Calculated properties

the reaction Si2H6* → SiH3SiH2* + H* on Si-terminated tetragonal WSi2(112) precovered with 6.4 Br per nm², 1.24 nm² cell | rev-vdW-DF2 (remark: the layer has a lower arrangement that the search missed; the saddle has no imaginary mode on a rigid slab; the surface itself rearranges; the saddle is mainly another motion than the bond's breaking) | Si-H distance in the transition state (breaking bond): 1.58 Å | net Bader charge on the adsorbate in the transition state: 0.04 e | zero-point correction to the forward barrier: -0.02 eV
solid Co(C15H23Si2)2 (C15H23Si2 has SMILES C[Si](C)(C)c1cc([Si](C)(C)C)[c-]2ccccc12), molecular solid, P21/c, 4 f.u. per primitive cell | r2SCAN+rVV10//rev-vdW-DF2 (remark: the same calculation in rev-vdW-DF2 missed its lab check on differences between like compounds) | static sublimation energy (no vibrations): 163.0 kJ/mol | sublimation enthalpy at 298 K (estimated as the static energy minus 2RT): 158.0 kJ/mol
gaseous ZnEt2(AsH3), name: (arsine)diethylzinc | binary-encounter-Bethe (BEB) theory on Hartree-Fock orbitals with an ωB97M-V threshold (remark: this method missed its lab check) | peak total electron-impact ionization cross section: 19.5 Å²
gaseous ZnMe2(NHMe2), name: (dimethylamine)dimethylzinc | binary-encounter-Bethe (BEB) theory on G0W0 levels//ωB97X-D3(BJ) (remark: not checked against measurements) | total electron-impact ionization cross section at 70 eV: 18.4 Å² | total electron-impact ionization cross section at 100 eV: 18.1 Å² | total electron-impact ionization cross section at 200 eV: 14.9 Å² | total electron-impact ionization cross section at 500 eV: 9.22 Å² | total electron-impact ionization cross section at 1000 eV: 5.75 Å²
aqueous Ga(OH)₂(H₂O)-PH₂ + HF reaction (Ga–P cleavage, GaP cluster model), extra explicit H2O: 3, etchant: 1 mol/L, pathway: direct, no adduct | r2SCAN-D4/SMD//B3LYP-D4 (remark: this method missed its lab check; includes the metal's uptake of water; the metal may hold too few waters) | Gibbs energy of the reactant complex relative to the separated reactants (25 °C): -22.1 kJ/mol | Gibbs energy of the first transition state relative to the separated reactants (H transfer, 25 °C): 23.5 kJ/mol | Gibbs energy of the intermediate relative to the separated reactants (with the bond whole and no new group other than water on the metal, 25 °C): -3.2 kJ/mol | Gibbs energy of the second transition state relative to the separated reactants (Ga-F forms, Ga-P breaks and H transfer, 25 °C): 24.6 kJ/mol | Gibbs energy of the product complex relative to the separated reactants (25 °C): -35.0 kJ/mol
a regular Si-O bond near the interface of SiO2 on Si0.5Ge0.5(001) strained to Si, 0.8 Å into the amorphous SiO2 from interface 1, total charge 0, reaction: among the atoms of Si-O + H2O, a step that breaks O-H and forms Si-O, Si-O and O-H | HSE06 (remark: one path at one site in one model; a more direct path may be much lower; not checked against measurements) | forward barrier: 2.18 eV | reverse barrier: 0.85 eV
hydroxylated wurtzite ZnO(0001) (5.6 bridging OH/nm²), band of the bend of OH bonded to Zn (one mode per cell) at the reacting site after the step O-H* + HfCl4 → O-HfCl3* + HCl, 1.1 nm² per periodic cell | r2SCAN+rVV10 (remark: not checked against measurements; the slab has an unscreened polarization field; the product may have lower forms) | infrared intensity (per cell, field normal to the surface): 7.0 km/mol
reaction MoO2(acac)2* → MoO2(CH3C(O)CC(CH3)O)(acac)* + H* on Mo(110) precovered with 9.1 CO per nm², 1.75 nm² cell, acac: acetylacetonate | harmonic transition-state theory on RPBE//rev-vdW-DF2 (remark: may be too fast, as any rise to the separated fragments isn't counted) | log10 of the reaction probability per collision from the gas (300 °C, if the layer doesn't block it): -25.8
atomic F adsorbed on Al/Cu-terminated θ-CuAl2(101) | RPBE//rev-vdW-DF2 (remark: the same calculation in rev-vdW-DF2 missed its lab check) | adsorption energy (negative if bound): -5.03 eV | formation energy (against HF(g) and H2(g)): -1.34 eV
Y_Mo+V_Te defect complex in free-standing 2H-MoTe₂ single layer | HSE06 (remark: not checked against measurements) | binding energy (positive if they attract) (between neutral defects): 0.94 eV
TS2 for Ge–Sn cleavage in GeH₂(OH)-SnH₃ (GeSn cluster model) by F⁻ in water, 3 further explicit waters, etchant at 1 mol/L, direct path with no adduct; at this point: H transfer | B3LYP-D4/C-PCM | Ge-Sn distance (bond to the leaving group): 4.478 Å | magnitude of the imaginary frequency: 1152 cm-1
HfZrO4 (Pc), Ta on Hf's site, net spin 0 μB at charge +1 and 1 μB at charge 0 | r2SCAN (remark: such values missed their lab check) | relaxation energy (charge +1, from the geometry of charge 0): 0.81 eV | Huang Rhys factor (charge +1, from the geometry of charge 0): 15 | effective phonon energy (charge +1, along the +1/0 configuration coordinate): 46 meV | effective phonon energy (charge 0, along the +1/0 configuration coordinate): 42 meV
clean Al(110) + 1.1 Cl/nm², recoil ejection of Cl from the surface, Cl recoil perpendicular to and away from the surface, outermost site, 1 Cl–Al surface bond, cell area 0.90 nm², 0 K | r2SCAN (remark: this method missed its lab check on differences between elements' cohesive energies) | frozen-atom removal energy (to take neutral Cl far away with every atom frozen): 3.83 eV
Ru (No. 194), Si–Si solute pair (both atoms on Ru lattice sites), 96-site supercell, pair separation 4.69 Å, lattice-site separation 4.69 Å, 2 common host neighbors | PBEsol on rescaled r2SCAN geometries (remark: the same calculation in r2SCAN missed its lab check on indium's pairs in Cu and Ag; the interaction reaches far, so further shells and periodic images may matter) | binding energy (positive if they attract): 0.046 eV
polar orthorhombic (Pca21) Hf0.5Zr0.5O2 with Sc on 3.12% of the cation sites and F on 1.56% of the anion sites, stress-free, one quasi-random Zr16Hf15ScO63F cell, uniform polarization reversal through the tetragonal structure | HSE06 on r2SCAN+rVV10 geometries | calculated band gap (at the transition state): 5.97 eV
non-defective Si-O bond near the SiO₂-on-Si₀.₇₅Ge₀.₂₅(001) interface (Si₀.₇₅Ge₀.₂₅ strained to Si), 0.8 Å into the amorphous SiO2 from interface 1, total charge 0, reaction: among the atoms of Si-O + HCl, a step that breaks Cl-H and forms Si-Cl and O-H | r2SCAN + transition-state theory with a kT/h prefactor (remark: one path at one site in one model; a more direct path may be much lower; not checked against measurements) | log10 of the zero-point-corrected forward rate per second (at 125 °C): -5.0 | log10 of the zero-point-corrected forward rate per second (at 400 °C): 2.6
monoclinic HfO₂, Ti–N complex (Ti_Hf–Nᵢ), charge state +1 | r2SCAN (remark: such values missed their lab check) | initial-state O 1s binding-energy shift from the perfect crystal (one atom 2.9 Å from the defect's centre): 0.29 eV | initial-state O 1s binding-energy shift from the perfect crystal (one atom 3.1 Å from the defect's centre): 0.12 eV | initial-state O 1s binding-energy shift from the perfect crystal (one atom 3.2 Å from the defect's centre): 0.19 eV | initial-state O 1s binding-energy shift from the perfect crystal (one atom 3.5 Å from the defect's centre): 0.29 eV | initial-state O 1s binding-energy shift from the perfect crystal (one atom 3.7 Å from the defect's centre): 0.14 eV | initial-state O 1s binding-energy shift from the perfect crystal (one atom 5.4 Å from the defect's centre): 0.37 eV
bilayer of GaSe-type Ga2SeTe (Te-Ga-Ga-Se from the bottom) on SnSe2 sliding from AbC AccA to AbC BaaB stacking, sites labeled bottom to top, uppercase for anions and lowercase for cations, strained to the same lattice parameter | rev-vdW-DF2 (remark: not checked against measurements; rough, as the gap is nearly or fully closed) | change in the electrostatic potential step (vacuum above minus below): 7.5 mV | switchable 2D polarization (half the magnitude of the change in the vertical dipole per area): 0.033 pC/m
amorphous In-Ga-Zn-O (In:Ga:Zn = 10:1:1), O atom (bonded to 3 In; 3.90 Å from the defect) at interstitial H (charge -1; as a hydroxyl; nearest metals In at 2.5 Å, In at 2.6 Å, In at 2.7 Å, In at 2.7 Å and In at 3.0 Å) | r2SCAN (remark: not checked against measurements; a learned potential made the glass; it may ionize in a larger cell; metals trap two of the electrons, and in HSE06 such forms are almost never as stable as charge +1; includes a lasting rearrangement of the glass; without the cell's charged background, about 0.2 eV higher per unit of positive charge; with the core hole its sign may differ) | initial-state O 1s binding-energy shift (relative to its element's mean in the defect-free film): -0.40 eV | initial-state O 1s binding-energy shift (relative to the same atom without the defect): -0.23 eV
amorphous HfO₂/amorphous SiO₂ stack sandwiched between TiN(001) electrodes with 1.7 additional oxygen atoms/nm², Si atom (bonded to 3 O at 1.64 to 1.65 Å and 1 N at 1.67 Å; bonded to the added N; 3.6 Å into the amorphous SiO2 from the electrode's outer plane) at N on O's site (2.1 Å into the amorphous SiO2 from the electrode's outer plane) in a stack | LAK ΔSCF on r2SCAN geometries (remark: atoms' shifts narrowly missed their lab check; one small model of the interface; the stack has a lower, rebuilt form; the frozen core made Si's shifts 12% too large in test molecules) | core-level Si 2p binding-energy shift (relative to the same atom without the defect): -0.95 eV
amorphous HfO2 on monolayer WS2, O atom (bonded to 1 O at 1.44 Å and 3 Hf at 2.30 to 2.32 Å; 1.4 Å from the defect's centre; 3.2 Å into the amorphous HfO2 from the interface) at an O dangling bond (backed by one Hf) (charge +1; 2.5 Å into the amorphous HfO2 from the interface) in a stack | r2SCAN ΔSCF on HSE06+D3(BJ) geometries (remark: atoms' shifts narrowly missed their lab check; one small model of the interface; atoms move off their sites) | core-level O 1s binding-energy shift (relative to the mean line inside the amorphous HfO2 without the defect): 2.72 eV
α-PbO₂ phase of TiO₂ with 1 Sb substituting for Ti and 1 N for O per 16-formula-unit cell, minimum-energy configuration among those examined, symmetry P1, at zero applied stress | r2SCAN+rVV10 (remark: not checked against measurements; the α-PbO2-type cell's phonons weren't tested) | mean bond length of Ti: 1.944 Å | effective coordination number of Ti: 5.5 | mean bond length of Sb: 1.995 Å | effective coordination number of Sb: 6
Si(100)-(2×1), with one F on each dimer atom, one impact of a neutral 50 eV Ar atom, incident along the normal, aimed at a point 0.1 Å from the highest Si atom, on a line that passes 0.59 Å from F 1.5 Å above the top and 0.10 Å from Si at the top, slab at 0 K, depths below the host's highest atom, negative above it | r2SCAN molecular dynamics (remark: one trajectory, not a mean) | kinetic energy of the projectile (at 0.8 fs): 50.01 eV | kinetic energy of the projectile (at 5 fs): 49.87 eV | kinetic energy of the projectile (at 9.2 fs): 48.10 eV | kinetic energy of the projectile (at 13.6 fs): 37.07 eV | kinetic energy of the projectile (at 16.7 fs): 25.59 eV | kinetic energy of the projectile (at 19.1 fs): 19.87 eV
the reaction cyclo[C(CH3)(SiI2)CHCHCHCH]* → (MeCp)* + SiI2* on Si-terminated HfSi(210) (axes b < c < a) | r2SCAN+rVV10//rev-vdW-DF2 (remark: not checked against measurements) | reaction energy (each species adsorbed separately): -0.57 eV
H_i near HfO₂/Ga-terminated GaAs(001), 2.5 Å into the GaAs from interface 2, the lower cation-terminated (001) face of GaAs against HfO2, bonded to 1 As at charge +1, bonded to 1 Ga at charge -1, Fermi level at the VBM of GaAs, against H2 molecules | HSE06 (remark: one site in one model; not checked against measurements) | formation energy (charge +1): 0.42 eV | formation energy (charge 0): 1.63 eV
one Ta atom on free-standing monolayer 1H-MoS2 with one S vacancy in the upper face, at 4% biaxial tension, where it lands from above, in a periodic sheet of 80 atoms | HSE06+rVV10 on r2SCAN+rVV10 geometries | highest filled level relative to the vacuum (on the atom's side): -5.90 eV | lowest empty level relative to the vacuum (on the atom's side): -4.86 eV
hydroxylated α-Al₂O₃(0001) surface with 15.3 bridging OH groups per nm², band of the bend of OH bonded to two Al (the 3rd highest in wavenumber of 7 such; one mode per cell) at the reacting site before the step O-H* + (O)2MoF4* → (O)3MoF3* + HF (earlier: MoF6 binds at O-H and loses F as HF, then the grafted group loses F as HF to another O-H), 1.4 nm² per periodic cell | r2SCAN+rVV10 (remark: such values missed their lab check in r2SCAN+rVV10) | harmonic wavenumber: 898 cm-1
gaseous CoCp(CO)(py), name: carbonyl(cyclopentadienyl)(pyridine)cobalt | B2GP-PLYP-D3(BJ)//ωB97X-D3(BJ) (remark: not checked against measurements; spin-contaminated) | anion vertical detachment energy: 0.57 eV
tetragonal P42/nmc ZrO₂ with Y and Mo substituting 6.25% and 3.12% of the cations, respectively, cell and ions relaxed to zero stress, single Zr₂₉Y₂MoO₆₄ SQS cell | r2SCAN+rVV10 | mean Bader charge of Y: 2.26 e | mean Bader charge of Zr: 2.70 e | mean Bader charge of Mo: 2.81 e | mean Bader charge of O: -1.34 e
clean RuAl(110), ordered monolayer of the thiol C12H26S (R-SH → RS* + ½ H2, R = dodecyl), packing density 3.19 molecules/nm², 2 per supercell | optB88-vdW on rev-vdW-DF2 geometries (remark: this kind of calculation missed its lab check; r2SCAN+rVV10's magnetism here may be an artefact; such changes were mostly too negative; noisy by about 0.05 eV) | change in work function on coating: -1.14 eV
otherwise adsorbate-free Ge(001)-(2×1), reaction SiH2CH3* → SiH(CH3)* + H* (decomposition of an adsorbed fragment; the group's H moves to a surface Ge atom that is bonded to its site, and its Si atom bonds to a surface Ge atom that is bonded to its site) at neighbouring atoms of two dimers in one row (Ge-SiH2CH3 and Ge-H), in-plane supercell area 2.56 nm² | r2SCAN+rVV10 (remark: not checked against measurements; a state with two lone dangling bonds may have a lower, spin-polarized form; the reference surface relaxed to a lower form) | reaction energy: 0.16 eV
diffusion of the interstitial H along the coincidence interface of C54 TiSi2(001) with two sheets of graphene, matched at 1:4 surface cells, rotated by 0.1°, graphene strained by -2.8% and -3.4%, with a the shortest axis and c the longest | r2SCAN+rVV10 (remark: the same calculation in r2SCAN missed its lab check; an idealized interface) | segregation energy from the same defect in bulk TiSi2 (negative if bound): -0.75 eV